Computed values

ordered Zr₀.₅Ti₀.₅Zn in P4/mmm was studied in r2SCAN meta-GGA, where its shear modulus μ equals 57 GPa and its tensile modulus equals 148 GPa.
Within r2SCAN meta-GGA, C₃TaTi₅ in P3̄m1 is found to have a shear modulus μ of 67 GPa and a tensile modulus of 175 GPa.
MgRuSb in P4/nmm was studied in r2SCAN+rVV10, where its shear modulus μ equals 43 GPa and its tensile modulus equals 113 GPa.
C₂GaHf₄ in P6₃/mmc was studied in r2SCAN meta-GGA, where its shear modulus μ equals 96 GPa and its tensile modulus equals 238 GPa.
GaTe₂Y₃ in I4/mmm was studied in r2SCAN meta-GGA, where its shear modulus μ equals 32 GPa and its tensile modulus equals 81 GPa.
Within r2SCAN+U, Ge₁₂Ni₇O₃₂Sn in Cm is found to have a shear modulus μ of 62 GPa and a tensile modulus of 163 GPa.
InS in Pnnm was studied in r2SCAN meta-GGA, where its shear modulus μ equals 19 GPa and its tensile modulus equals 47 GPa.
Cs3LaV2O8 in P-3m1 was studied in r2SCAN meta-GGA, where its shear modulus μ equals 18 GPa and its tensile modulus equals 47 GPa.
Mg2CdTeSe2 in P63mc was studied in r2SCAN+rVV10, where its shear modulus μ equals 15 GPa and its tensile modulus equals 40 GPa.
Within r2SCAN+rVV10, B₁₂Y in Fm3̄m is found to have a shear modulus μ of 213 GPa and a tensile modulus of 486 GPa.
GePrTi in P4/nmm was studied in r2SCAN meta-GGA, where its shear modulus μ equals 46 GPa and its tensile modulus equals 113 GPa.
Within r2SCAN meta-GGA, Na₅P₃O₁₀·6H₂O in P1̄ is found to have a shear modulus μ of 15 GPa and a tensile modulus of 39 GPa.
Within r2SCAN meta-GGA, Sc2Co3Be in R-3m is found to have a shear modulus μ of 48 GPa and a tensile modulus of 128 GPa.
Within r2SCAN meta-GGA, BaAl2Ti2O8 in P-3 is found to have a shear modulus μ of 29 GPa and a tensile modulus of 77 GPa.
Within r2SCAN meta-GGA, Ca₂GeO₄ in Fd3̄m is found to have a shear modulus μ of 71 GPa and a tensile modulus of 183 GPa.
Within r2SCAN meta-GGA, BaCuS₃ in P2₁ is found to have a shear modulus μ of 15 GPa and a tensile modulus of 40 GPa.